Simulation summary

Calculations on LaY3O6 (Cm) with HSE yield an energy of mixing from Y2O3 and La2O3 in the C2/m structure of 18.87 meV/atom.